First-principles data

[DFT (r2SCAN)] Bi₃Y₄Sb [Pm3̄m]: enthalpy of formation = -1.2 eV/atom
[r²SCAN+D3(BJ)-ATM] ordered GaSe₀.₇₅S₀.₂₅ [Cm]: enthalpy of formation = -0.7 eV/atom
[SevenNet-0 (machine-learned potential)] InYN₂ [P3m1]: enthalpy of formation = -0.7 eV/atom
[optB88-vdW] ordered W₀.₅Mo₀.₅Te₂ [Cm] (remark: doubtful: it includes the strain energy of another functional's geometry): enthalpy of formation = -0.1 eV/atom
[PET-OMat-S (machine-learned potential)] RuCo₃ [Pm3̄m]: enthalpy of formation = 0.2 eV/atom
[DFT (PBE)] Al₄As₃PO₁₆ [I4̄]: enthalpy of formation = -2.1 eV/atom
[SevenNet-0 (machine-learned potential)] Al₃Y₂LaO₉ [P3̄m1]: enthalpy of formation = -3.3 eV/atom
[DFT-LDA] NaScAg2AsP [P321] (remark: doubtful: it includes the strain energy of another functional's geometry): enthalpy of formation = -0.5 eV/atom
[PBE+D3(BJ)] TaNbW2S8 [P1]: enthalpy of formation = -1.1 eV/atom
[PET-OMAD-S (machine-learned potential)] CuW [P4/mmm]: enthalpy of formation = 0.3 eV/atom
[DFT (PBEsol)] NbTaBa₃O₈ [R3m]: enthalpy of formation = -3.0 eV/atom
[PET-OMat-S (machine-learned potential)] ZnAgMg₂ [Fm3̄m]: enthalpy of formation = -0.2 eV/atom
[optB88-vdW] W₂MoNbSe₈ [Pmm2] (remark: doubtful: it includes the strain energy of another functional's geometry): enthalpy of formation = -0.6 eV/atom
[PBE+D4] Cd₂HgS₂Se [P3m1]: enthalpy of formation = -0.5 eV/atom
[AM05] SrCu2O3 [Pmmn] (remark: doubtful: it includes the strain energy of another functional's geometry): enthalpy of formation = -1.3 eV/atom
[DFT-LDA] Ta6B4AlSi [C2/m]: enthalpy of formation = -0.5 eV/atom
[DFT (PBE)] alpha-cristobalite SiO2 [P41212] (remark: doubtful: it includes the strain energy of another functional's geometry): enthalpy of formation = -2.8 eV/atom; vs expt.: formation enthalpy -909.5 kJ/mol (α-cristobalite, 298 K)
[DFT (PBEsol)] WNbSi₄ [C2/m]: enthalpy of formation = -0.5 eV/atom
[DFT (PBE)] Bi2VSbO8 [P-1] (remark: doubtful): enthalpy of formation = -1.5 eV/atom
[PET-MAD-S 1.6+D3(BJ) (machine-learned potential)] ZrTiCl8 [P2]: enthalpy of formation = -2.0 eV/atom
[vdW-DF2] Ni₃Cl₅Br [Cm], ultrathin sheet, 1 layer (remark: doubtful: it includes the strain energy of another functional's geometry): enthalpy of formation = -0.8 eV/atom
[rSCAN] TaWO4 [Pmmm] (remark: doubtful: it includes the strain energy of another functional's geometry): enthalpy of formation = -2.4 eV/atom
[PBE+D3(BJ)] cubic ZIS [Fd3̄m]: enthalpy of formation = -0.8 eV/atom
[rev-vdW-DF2] SnGeSe2 [Pmc21]: enthalpy of formation = -0.4 eV/atom